Simulation summary

amorphous SiO2 film on amorphous InGaZnO4, O atom (bonded to 1 Si at 1.58 Å and 1 In at 1.98 Å with an angle of 141°; 2.1 Å into the amorphous SiO2 from the interface) in a stack; PBEsol ΔSCF on HSE06 geometries (remark: atoms' shifts narrowly missed their lab check; one small model of the interface; includes this model's interface dipole); O 1s chemical shift from the average binding energy in the bulk-like region of the amorphous InGaZnO4 -0.27 eV; initial-state contribution to the O 1s core-level shift relative to the mean line inside the amorphous InGaZnO4 -1.36 eV; electronic relaxation contribution to the O 1s BE shift from the average over interior oxygen atoms of the amorphous InGaZnO4 1.09 eV
amorphous InGaZnO4 (cooled at 3 K/ps), O atom (neighbours Ga at 1.83 Å (which has 4 O), In at 2.07 Å (5 O), Zn at 2.31 Å (5 O); 2.54 Å from the defect) at interstitial H (charge -1; as H on metal; nearest metals Zn at 1.6 Å, Zn at 1.8 Å, Ga at 2.8 Å, Ga at 3.0 Å and In at 3.1 Å); LAK ΔSCF on r²SCAN geometries (remark: not checked against measurements; a learned potential made the glass; usually not the lowest form at this charge; without the cell's charged background, about 0.2 eV higher per unit of positive charge); ΔEB(O 1s) with respect to the pristine-film O average -0.81 eV
amorphous In2O3, O atom (of a hydroxyl; neighbours In at 2.27 Å (which has 6 O), In at 2.33 Å (6 O); H at 0.978 Å; 0.98 Å from the defect) at interstitial H (charge +1; as a hydroxyl; nearest metals In at 2.6 Å, In at 2.8 Å, In at 2.9 Å, In at 3.2 Å and In at 3.3 Å); r²SCAN ΔSCF (remark: a learned potential made the glass; without the cell's charged background, about 0.2 eV higher per unit of positive charge); ΔEB(O 1s) with respect to the pristine-film O average 1.49 eV
4H-SiC(1-100)/SiO2 interface structure, O atom (bonded to 2 Si at 1.63 to 1.65 Å with an angle of 124°; 0.3 Å into the amorphous SiO2 from the interface) in a stack; PBEsol ΔSCF on HSE06 geometries (remark: atoms' shifts narrowly missed their lab check; one small model of the interface); O 1s chemical shift from the average binding energy in the bulk-like region of the amorphous SiO2 -0.67 eV; initial-state contribution to the O 1s core-level shift relative to the mean line inside the amorphous SiO2 0.04 eV; electronic relaxation contribution to the O 1s BE shift from the average over interior oxygen atoms of the amorphous SiO2 -0.71 eV
amorphous InGaZnO_x (In/Ga/Zn molar ratio 1/1/4), O atom (neighbours Zn at 1.91 Å (which has 4 O), Zn at 1.93 Å (4 O), Zn at 2.02 Å (3 O), Zn at 2.14 Å (3 O); 2.83 Å from the defect) at an O vacancy (charge 0; the missing O was bonded to 4 Zn; nearest metals Zn at 1.7 Å, Zn at 1.9 Å, Zn at 1.9 Å, Zn at 3.0 Å and In at 3.4 Å); HSE06 ΔSCF on r²SCAN geometries (remark: not checked against measurements; a learned potential made the glass); ΔEB(O 1s) with respect to the pristine-film O average -0.54 eV
amorphous InGaZnO_x (In/Ga/Zn molar ratio 4/2/3), O atom (neighbours Zn at 2.00 Å (which has 5 O), In at 2.10 Å (5 O), In at 2.23 Å (5 O), In at 2.26 Å (6 O); 2.58 Å from the defect) at an O vacancy holding two H (charge 0; as two H on metals; the missing O was bonded to 3 In; nearest metals In at 2.0 Å, In at 2.2 Å, In at 2.3 Å, Ga at 3.0 Å and Zn at 3.1 Å); HSE06 ΔSCF on r²SCAN geometries (remark: not checked against measurements; a learned potential made the glass); ΔEB(O 1s) with respect to the pristine-film O average -0.60 eV
bare Si0.5Ge0.5(100) in the p(2×2) buckled-dimer reconstruction, O atom (bonded to H and C) of intact adsorbed acetic acid, adsorbed at a surface density of 0.82 × 10¹⁴ per cm²; PBEsol ΔSCF on r²SCAN+rVV10 geometries (remark: not checked against measurements; one random arrangement of the alloy; less sure, as electrons probably drifted into a level that the hole pulls down); ΔBE(O 1s) vs. O bonded to H and C in AcOH(g) -1.29 eV
amorphous Al2O3 film on amorphous In3GaZn2O8, O atom (bonded to 1 Ga at 1.81 Å, 1 Zn at 1.87 Å and 1 In at 2.15 Å; 4.9 Å from the defect's centre; 1.8 Å into the amorphous In3GaZn2O8 from the interface) at an O vacancy (charge 0; 0.1 Å into the amorphous In3GaZn2O8 from the interface) in a stack; HSE06 ΔSCF (remark: atoms' shifts narrowly missed their lab check; one small model of the interface; not converged with the cell's size); O 1s core-level shift (CLS) referenced to the same atom in the defect-free cell -0.27 eV
Ga-Zn-O in the amorphous phase (Ga:Zn at. ratio 1:5), O atom (neighbours Ga at 1.85 Å (which has 4 O), Zn at 1.91 Å (4 O), Zn at 1.93 Å (4 O)), quenched structure 2, no defects; HSE06 ΔSCF on r²SCAN geometries (remark: not checked against measurements; a learned potential made the glass); ΔEB(O 1s) with respect to the pristine-film O average -0.12 eV
monoclinic HfO2(010) between Mo(110) electrodes with 5.6 more O per nm², O atom (bonded to 2 Hf at 2.01 to 2.16 Å and 1 Mo at 2.14 Å; 2.1 Å into the monoclinic HfO2(010) from the electrode's outer plane) in a stack; PBEsol ΔSCF on r²SCAN geometries (remark: atoms' shifts narrowly missed their lab check; one small model of the interface; the shift's zero is unsure by a few tenths of an eV); O 1s core-level shift with respect to the mean binding energy 3–5.5 Å from the metal in m-HfO2(010) -0.94 eV; initial-state term of the O 1s XPS chemical shift, measured from the mean peak position in monoclinic HfO2(010) at a distance of 3 to 5.5 Å from the metal -0.46 eV; ΔBE_final-state(O 1s) (reference: mean line in m-HfO2(010), 3–5.5 Å from the metal) -0.48 eV
amorphous Al2O3 film on amorphous InGaZnO4, O atom (bonded to 1 H at 0.99 Å, 1 Zn at 2.04 Å and 2 In at 2.22 to 2.30 Å; bonded to the added H; 2.9 Å into the amorphous InGaZnO4 from the interface) at an O vacancy with added NH (charge +2; 1.4 Å into the amorphous InGaZnO4 from the interface) in a stack; PBEsol ΔSCF on HSE06 geometries (remark: atoms' shifts narrowly missed their lab check; one small model of the interface; includes a wider rearrangement of the stack; the passivant doesn't stay bonded at the defect); O 1s binding energy shift relative to the average inside the defect-free amorphous InGaZnO4 1.31 eV; O 1s core-level shift in the initial-state approximation, relative to the average for atoms inside the amorphous InGaZnO4 in the absence of the defect 0.72 eV; final-state term in ΔEB(O 1s), taking the interior mean of the defect-free amorphous InGaZnO4 as zero 0.59 eV
Ga-Zn-O in the amorphous phase (Ga:Zn at. ratio 1:1), O atom (neighbours Ga at 1.83 Å (which has 4 O), Ga at 1.83 Å (4 O), Zn at 2.05 Å (5 O)), quenched structure 1, no defects; LAK ΔSCF on r²SCAN geometries (remark: not checked against measurements; a learned potential made the glass); ΔEB(O 1s) with respect to the pristine-film O average 0.09 eV
alpha-quartz SiO2 in P3_221, F_O-V_Si complex, charge -3, atom: O with 1 Si at 1.54 Å, 1.8 Å from the defect; HSE06 ΔSCF on r²SCAN geometries (remark: such values missed their lab check; an unsure alignment); O 1s core-electron binding energy shift (ΔCEBE) relative to the pristine lattice -6.31 eV
amorphous InGaZnO_x (In/Ga/Zn molar ratio 3/1/1), O atom (neighbours In at 2.07 Å (which has 4 O), In at 2.14 Å (6 O), In at 2.17 Å (6 O); 1.89 Å from the defect) at an O vacancy holding one H (charge +1; as H on metal; the missing O was bonded to 3 In; nearest metals In at 2.1 Å, In at 2.1 Å, In at 2.1 Å, Ga at 3.5 Å and In at 3.8 Å); HSE06 ΔSCF on r²SCAN geometries (remark: not checked against measurements; a learned potential made the glass; without the cell's charged background, about 0.2 eV higher per unit of positive charge); ΔEB(O 1s) with respect to the pristine-film O average -0.14 eV
a-Ga2O3, O atom (of a hydroxyl; neighbours Ga at 1.94 Å (which has 5 O); H at 0.971 Å; 0.97 Å from the defect) at interstitial H (charge -1; as a hydroxyl; nearest metals Ga at 2.6 Å, Ga at 2.6 Å, Ga at 2.8 Å, Ga at 2.9 Å and Ga at 3.1 Å); HSE06 ΔSCF on r²SCAN geometries (remark: a learned potential made the glass; metals trap two of the electrons, and in HSE06 such forms are almost never as stable as charge +1; includes a lasting rearrangement of the glass; without the cell's charged background, about 0.2 eV higher per unit of positive charge); ΔEB(O 1s) with respect to the pristine-film O average 0.37 eV
In-Zn-O in the amorphous phase (In:Zn at. ratio 1:1), O atom (of those within 4 Å) whose 1s level changes most at an O vacancy holding one H (charge -1; with two electrons trapped on metals); LAK ΔSCF on r²SCAN geometries (remark: not checked against measurements; a learned potential made the glass; without the cell's charged background, about 0.2 eV higher per unit of positive charge; most sites may ionize in a larger cell; some sites aren't minima in HSE06; most sites are probably less stable than at charge +1); mean O 1s core-level binding-energy shift over 5 sites (relative to the O mean in the defect-free film) -0.43 eV; O 1s binding energy minus its mean over O atoms in the defect-free film, lowest of 5 sites -1.50 eV; maximum ΔEB(O 1s) over 5 sites, referenced to the mean for O in the defect-free film 0.13 eV
hydroxylated monoclinic HfO2(-111), with 2.3 terminal OH and 2.3 bridging OH per nm², O atom (bonded to H and P; donating an H bond to O; O-P 1.55 Å) of intact adsorbed BuPO3H2, coverage 0.76 per nm²; HSE06 ΔSCF on r²SCAN+rVV10 geometries (remark: not checked against measurements; at best metastable, as a reacted form is lower); core-level O 1s binding-energy shift (relative to O bonded to H and P in gaseous BuPO3H2) -2.09 eV
hydroxylated (-111) surface of monoclinic ZrO2 with 4.5 bridging OH groups per nm², O atom (in C7H12NOZr; bonded to H and Zr, and to Zr of the surface) of the adsorbed product of the step O-Zr(C5H5)(NMe2)2* + H2O → O-Zr(C5H5)(NMe2)(OH)* + HNMe2 (earlier: ZrCp(NMe2)3 binds at O-H and loses NMe2 as HNMe2), adsorbed at a surface density of 0.75 × 10¹⁴ per cm²; HSE06 ΔSCF on r²SCAN+rVV10 geometries (remark: not checked against measurements; the product may have lower forms); O 1s XPS peak shift in binding energy, referenced to O with 2 bonded H neighbours in H2O vapour -3.23 eV
a-Al2O3 between two TiN(001) contacts (5.2 extra O/nm²), O atom (bonded to 5 Ti at 2.06 to 2.27 Å; 0.1 Å from the defect's centre; in the electrode's outer plane) at an N vacancy (in the electrode's outer plane) in a stack; r²SCAN ΔSCF (remark: atoms' shifts narrowly missed their lab check; one small model of the interface; the stack has a lower, rebuilt form; includes a wider rearrangement of the stack; atoms move off their sites); O 1s core-level shift (CLS) referenced to the same atom in the defect-free cell 0.63 eV
In-Ga-O in the amorphous phase (In:Ga at. ratio 3:1), O atom (neighbours In at 2.12 Å (which has 5 O), In at 2.14 Å (5 O), In at 2.16 Å (6 O), In at 2.34 Å (7 O)), quenched structure 1, no defects; LAK ΔSCF on r²SCAN geometries (remark: not checked against measurements; a learned potential made the glass); ΔEB(O 1s) with respect to the pristine-film O average -0.20 eV
amorphous In-Ga oxide (In:Ga = 1:5), O atom (of a hydroxyl; neighbours Ga at 1.94 Å (which has 5 O), Ga at 2.16 Å (5 O); H at 0.978 Å; 0.98 Å from the defect) at interstitial H (charge -1; as a hydroxyl; nearest metals Ga at 2.6 Å, Ga at 2.6 Å, Ga at 2.7 Å, Ga at 2.8 Å and Ga at 2.8 Å); LAK ΔSCF on r²SCAN geometries (remark: a learned potential made the glass; metals trap two of the electrons, and in HSE06 such forms are almost never as stable as charge +1; includes a lasting rearrangement of the glass; without the cell's charged background, about 0.2 eV higher per unit of positive charge); ΔEB(O 1s) with respect to the pristine-film O average 0.38 eV
Hf0.5Zr0.5O2/SiO2 on Si(001), O atom (bonded to 1 Si at 1.63 Å, 1 Hf at 2.17 Å and 1 Zr at 2.21 Å; 0.5 Å into the amorphous SiO2 from the SiO2/Hf0.5Zr0.5O2 interface nearest the channel's upper face) in a stack; r²SCAN ΔSCF on HSE06 geometries (remark: atoms' shifts narrowly missed their lab check; one small model of the interface); O 1s core-level shift relative to the mean binding energy inside the amorphous SiO2 on the channel's top face -0.68 eV
Al2O3 layer on the (0001) surface of GaN, O atom (bonded to 2 Al at 1.71 to 1.73 Å with an angle of 140°; 1.5 Å into the amorphous Al2O3 from the interface at the N face (000-1) of GaN) in a stack; HSE06 ΔSCF (remark: atoms' shifts narrowly missed their lab check; one small model of the interface; the glass has partly ordered); O 1s chemical shift from the average binding energy in the bulk-like region of the amorphous Al2O3 -1.50 eV
amorphous InGaZnO_x (In/Ga/Zn molar ratio 5/1/6), O atom (neighbours Zn at 2.07 Å (which has 5 O), In at 2.12 Å (5 O), Zn at 2.13 Å (4 O), In at 2.19 Å (5 O); 2.44 Å from the defect) at an O vacancy holding one H (charge +1; as H on metal; the missing O was bonded to 1 In and 3 Zn; nearest metals Zn at 1.8 Å, In at 2.1 Å, Zn at 2.4 Å, Zn at 2.4 Å and In at 3.6 Å); LAK ΔSCF on r²SCAN geometries (remark: not checked against measurements; a learned potential made the glass; without the cell's charged background, about 0.2 eV higher per unit of positive charge); ΔEB(O 1s) with respect to the pristine-film O average 0.06 eV